trigonal Zr₂TaSiC₄ (space group P3m1), +3% biaxial strain in the (11-20) plane, other dimensions held by MACE-MPA-0 (machine-learned potential) (remark: without LO-TO splitting) -> highest optical phonon frequency at Γ 608 cm^-1
Ba2ZnSeO6 (space group Fm-3m), +2.4% biaxial strain in the (001) plane, other dimensions held by r2SCAN (remark: without LO-TO splitting) -> highest optical phonon frequency at Γ 603 cm^-1
tetragonal Ag₂CdSe₄ (space group I4₁/a) by r2SCAN (remark: without LO-TO splitting) -> highest optical phonon frequency at Γ 241 cm^-1
tetragonal ordered BeSn₀.₅Si₀.₅As₂ (space group I-4), +1.6% biaxial strain in the (110) plane by HSE06 (remark: without LO-TO splitting) -> highest optical phonon frequency at Γ 536 cm^-1
tetragonal ordered Sc₀.₂Ga₀.₈N (space group I4/m) by PBEsol (remark: without LO-TO splitting) -> highest optical phonon frequency at Γ 636 cm^-1
ZnHg3Te4 (space group Amm2) by PBEsol (remark: without LO-TO splitting) -> highest optical phonon frequency at Γ 169 cm^-1
trigonal Fe₃AlNi₂ (space group P3m1) by PBEsol (remark: doubtful; without LO-TO splitting) -> highest optical phonon frequency at Γ 393 cm^-1
monoclinic MgCd₂SeSTe (space group Cm), +3% biaxial strain in the (001) plane by PBEsol (remark: without LO-TO splitting) -> highest optical phonon frequency at Γ 313 cm^-1
tetragonal TiZn₂Si (space group P4/mmm), +2% biaxial strain in the (001) plane, other dimensions held by LDA (remark: without LO-TO splitting) -> highest optical phonon frequency at Γ 316 cm^-1
orthorhombic Al₄NAs₃ (space group Pmm2), on the lattice of Ga4NAs3 by PBEsol (remark: without LO-TO splitting) -> highest optical phonon frequency at Γ 607 cm^-1
hexagonal CaNi₃Al₂ (space group P6/mmm), at 8 GPa by SevenNet-l3i5 (machine-learned potential) (remark: without LO-TO splitting) -> highest optical phonon frequency at Γ 438 cm^-1
monoclinic ordered Sn₀.₁₂₅Si₀.₈₇₅ (space group Cm) by HSE06 (remark: without LO-TO splitting) -> highest optical phonon frequency at Γ 516 cm^-1
tetragonal Cs₂NbF₄ (space group I4/mmm) by HSE06 (remark: without LO-TO splitting) -> highest optical phonon frequency at Γ 396 cm^-1
monoclinic ScSbSeTe₂ (space group C2/m) by rVV10 (remark: without LO-TO splitting) -> highest optical phonon frequency at Γ 235 cm^-1
tetragonal AuGaI₄ (space group I-4) by r2SCAN (remark: without LO-TO splitting) -> highest optical phonon frequency at Γ 212 cm^-1
orthorhombic CdPtSn₂O₆ (space group Cmmm), at 6 GPa by PBEsol (remark: without LO-TO splitting) -> highest optical phonon frequency at Γ 738 cm^-1
rhombohedral Te₂Se (space group R3m) by r2SCAN+D3(BJ) (remark: without LO-TO splitting) -> highest optical phonon frequency at Γ 204 cm^-1
orthorhombic GaNbO₄ (space group Pnc2) by PET-MAD-S 1.6 (machine-learned potential) (remark: without LO-TO splitting) -> highest optical phonon frequency at Γ 839 cm^-1
tetragonal LaFe₂Ge₂ (space group I4/mmm) by PET-OMAD-S (machine-learned potential) (remark: without LO-TO splitting) -> highest optical phonon frequency at Γ 301 cm^-1
monoclinic Na₂ScPS₄ (space group P2/m) by HSE06 (remark: without LO-TO splitting) -> highest optical phonon frequency at Γ 378 cm^-1
hexagonal SrZn₅ (space group P6/mmm) by vdW-DF2 (remark: without LO-TO splitting) -> highest optical phonon frequency at Γ 168 cm^-1
Ba2IrCu (space group Amm2) by PBEsol (remark: without LO-TO splitting) -> highest optical phonon frequency at Γ 222 cm^-1
Al3GaSb2Bi2 (space group Fmm2), -3% uniaxial strain along [010], other dimensions held by PET-OMat-S (machine-learned potential) (remark: without LO-TO splitting) -> highest optical phonon frequency at Γ 315 cm^-1
trigonal As₂Se₃ (space group P-3m1) by r2SCAN+D3(BJ) (remark: without LO-TO splitting) -> highest optical phonon frequency at Γ 262 cm^-1